DFT results

compound & symmetry & case & theory & remark & result \\
\hline
Li$_2$HfWO$_6$ & R3 & +1.2% [0001] uniaxial strain & SevenNet-0 (machine-learned potential) & - & energy relative to the unstrained cell 0.813 meV/atom; uniaxial stress, positive in tension 1.965 GPa \\
bismuth scandate & R3c & - & mBJ & - & mean electron mass 0.71 electron masses \\
RhCo$_2$Ni & P4/mmm & - & r2SCAN & doubtful: it includes the strain energy of another functional's geometry & energy of formation 0.0 eV per atom \\
SrZrPd$_2$As$_2$ & R3m & - & PET-OMat-S (machine-learned potential) & - & energy of formation -0.8 eV per atom \\